Calculated properties

| Compound | Symmetry | Functional | ΔE_f [eV atom⁻¹] | lab value |
|---|---|---|---|---|
| Cr₄GeSe₈ | F-43m | r2SCAN | -0.70 | - |
| ZrGeSb | P4/nmm | r2SCAN+rVV10 | -0.68 | - |
| Ba₂Mg₃F₁₀ | C2/m | r2SCAN | -3.99 | - |
| YBi₂O₄Br | P4/mmm | r2SCAN+rVV10 | -2.23 | - |
| Ta₂NbSe₂S₄ | Cm | r2SCAN+rVV10 | -1.13 | - |
| CaAl2O4 | P21 | r2SCAN+rVV10 | -3.36 | CaAl2O4 (P21/c): formation enthalpy -556.18 kcal/mol, or -3.4455 eV/atom (298 K) |
| HfZrMo4 | F-43m | r2SCAN | -0.15 | - |
| Nb₆InSb | Pm-3 | r2SCAN | -0.20 | - |